Relaxed structures from a DFT study of these cases:
- solid Pt(C11H21N2)(allyl) (C11H21N2 has SMILES CC(=CC(C)=NC(C)C)[N-]C(C)C); molecular crystal, hypothetical packing copied from the Pd analogue
- gaseous Pt(C11H21N2)(allyl) (C11H21N2 has SMILES CC(=CC(C)=NC(C)C)[N-]C(C)C); hypothetical packing copied from the Pd analogue

They can include metastable forms, forms that only their symmetry keeps from distorting, and reference structures, such as a clean host or a free molecule. Many lattices were held, and may come from another functional.

The crystal (PtC14H26N2), relaxed in rev-vdW-DF2 with the lattice free:
{"group": "P2_1/c", "cell": {"a": 9.023, "b": 17.087, "c": 11.888, "beta": 127.82}, "sites": [["C", "4e", 0.0196, 0.2066, 0.9762], ["C", "4e", 0.1363, 0.5417, 0.384], ["C", "4e", 0.1476, 0.6229, 0.9786], ["C", "4e", 0.1914, 0.0556, 0.3154], ["C", "4e", 0.2004, 0.2463, 0.5745], ["C", "4e", 0.2078, 0.0412, 0.8932], ["C", "4e", 0.2386, 0.0089, 0.2325], ["C", "4e", 0.2506, 0.2321, 0.7216], ["C", "4e", 0.2941, 0.6024, 0.4622], ["C", "4e", 0.2998, 0.5371, 0.1843], ["C", "4e", 0.3021, 0.6081, 0.123], ["C", "4e", 0.3444, 0.15, 0.5206], ["C", "4e", 0.3469, 0.0885, 0.4428], ["C", "4e", 0.4702, 0.6924, 0.8782], ["H", "4e", 0.0124, 0.6989, 0.6287], ["H", "4e", 0.0362, 0.1485, 0.023], ["H", "4e", 0.0745, 0.541, 0.4403], ["H", "4e", 0.0844, 0.5739, 0.9033], ["H", "4e", 0.0934, 0.0842, 0.8462], ["H", "4e", 0.1011, 0.7358, 0.541], ["H", "4e", 0.1402, 0.6797, 0.9331], ["H", "4e", 0.1499, 0.1921, 0.7146], ["H", "4e", 0.1552, 0.5451, 0.6859], ["H", "4e", 0.2147, 0.0439, 0.1447], ["H", "4e", 0.2357, 0.661, 0.4508], ["H", "4e", 0.2458, 0.0166, 0.6197], ["H", "4e", 0.251, 0.2122, 0.2688], ["H", "4e", 0.2679, 0.0459, 0.8365], ["H", "4e", 0.3126, 0.2172, 0.0898], ["H", "4e", 0.3165, 0.0579, 0.0053], ["H", "4e", 0.357, 0.6578, 0.8636], ["H", "4e", 0.3738, 0.6048, 0.4202], ["H", "4e", 0.3879, 0.507, 0.8032], ["H", "4e", 0.3909, 0.2055, 0.7949], ["H", "4e", 0.3918, 0.5878, 0.5766], ["H", "4e", 0.4036, 0.6545, 0.1898], ["H", "4e", 0.4104, 0.5281, 0.298], ["H", "4e", 0.4347, 0.7027, 0.7727], ["H", "4e", 0.4712, 0.7498, 0.9214], ["H", "4e", 0.4837, 0.073, 0.4722], ["N", "4e", 0.0134, 0.066, 0.2646], ["N", "4e", 0.1914, 0.1727, 0.5048], ["Pt", "4e", 0.0559, 0.607, 0.1082]]}

A free molecule (14 C, 26 H, 2 N and 1 Pt atoms), relaxed in rev-vdW-DF2:
43
pbc="F F F"
H -3.397 0.216 -0.786
H -2.085 -2.33 -2.729
H -3.393 -1.17 -2.398
H -2.072 -0.726 -3.49
H -2.836 2.42 1.822
H -3.871 1.847 0.492
H -2.681 3.126 0.199
H 1.745 0.073 -2.687
H 2.498 -1.137 -1.629
H 2.319 -1.474 -3.374
H -0.49 -3.575 -1.989
H 1.045 -3.396 -1.125
H 1.046 -3.628 -2.893
H -1.369 1.988 3.34
H -0.022 3.13 3.581
H 0.29 1.38 3.45
H 1.293 2.932 0.052
H 1.995 2.047 1.421
H 1.494 3.749 1.628
H -0.095 -1.458 -3.208
H -0.83 3.191 1.245
H 2.577 -2.561 -0.027
H 1.443 -2.904 1.382
H 2.089 0.522 2.926
H 1.148 -1.043 3.165
H 3.416 -0.501 1.087
C -2.334 0.164 -0.557
C -1.568 -0.682 -1.375
C -1.853 1.121 0.352
N -0.271 -0.931 -1.189
N -0.601 1.156 0.811
C -2.313 -1.269 -2.561
C -2.86 2.187 0.749
C 1.841 -1.007 -2.498
C 0.521 -3.144 -2.053
C -0.325 2.203 3.069
C 1.24 2.793 1.142
C 0.461 -1.628 -2.271
C -0.17 2.363 1.552
C 2.01 -2.159 0.814
C 1.734 -0.412 2.488
C 2.532 -1.016 1.479
Pt 0.699 -0.458 0.594
